Computed values

DyBi2O4I [P4/mmm], Dy-site Fe by r²SCAN with HSE06 band edges → number of unpaired electrons outside 4f shells in charge state 0 5, number of unpaired electrons outside 4f shells in charge state -1 4
double perovskite Sr2DyNbO6, Vac_Dy defect by r²SCAN with HSE06 band edges → number of unpaired electrons outside 4f shells in charge state +3 0.00, number of unpaired electrons outside 4f shells in charge state +2 1, number of unpaired electrons outside 4f shells in charge state +1 0.00, number of unpaired electrons outside 4f shells in charge state -3 0.00
Na6MgS4 [P63mc], Pm_Na defect, multiplicity 6, Wyckoff letter c, fractional position 0.47, 0.53, 0.33 by r²SCAN with HSE06 band edges (remark: further charges may be stable) → number of unpaired electrons outside 4f shells in charge state +2 0.00, number of unpaired electrons outside 4f shells in charge state +1 1
holmium tantalate [C2/c], Zr_Ho defect by r²SCAN with HSE06 band edges → number of unpaired electrons outside 4f shells in charge state +1 0.00, number of unpaired electrons outside 4f shells in charge state 0 1, number of unpaired electrons outside 4f shells in charge state -1 0.00
Ba6SnNb4O18 [R-3m], Nd_Ba defect, multiplicity 6, Wyckoff letter c, fractional position 0, 0, 0.09 by r²SCAN with HSE06 band edges (remark: further charges may be stable) → number of unpaired electrons outside 4f shells in charge state +1 0.00, number of unpaired electrons outside 4f shells in charge state 0 1
Sm2O2(CN2) [P-3m1], Zr_Sm defect by r²SCAN with HSE06 band edges → number of unpaired electrons outside 4f shells in charge state +1 0.00, number of unpaired electrons outside 4f shells in charge state 0 1, number of unpaired electrons outside 4f shells in charge state -1 0.00
PbAs2O6 [P-31m], Pb-site Pr by r²SCAN with HSE06 band edges → number of unpaired electrons outside 4f shells in charge state +1 0.00, number of unpaired electrons outside 4f shells in charge state 0 1, number of unpaired electrons outside 4f shells in charge state -1 0.00
sulvanite Cu3NbS4, Tm on Cu's site by r²SCAN with HSE06 band edges → number of unpaired electrons outside 4f shells in charge state +2 0.00, number of unpaired electrons outside 4f shells in charge state +1 1, number of unpaired electrons outside 4f shells in charge state 0 0.00, number of unpaired electrons outside 4f shells in charge state -1 1